{"formula": "bare MgO(100) surface", "case": "surface Mg atom (bonded to 5 O, and to S of the adsorbate; 0.1 Å above the adsorbate-free surface's top heavy atom) beside reacted H2S (split into SH (on Mg) and H (on O)), areal coverage of 0.71 per square nanometer", "xc": "PBEsol ΔSCF on r2SCAN+rVV10 geometries", "remark": "its lab check passed, but had no case like this; its calibration, in a metal, may not carry over; other products may be lower", "Mg 2p3/2 XPS peak position on a binding-energy scale zeroed at the adsorbate-free surface's vacuum level and calibrated with one measured line [eV]": 53.54}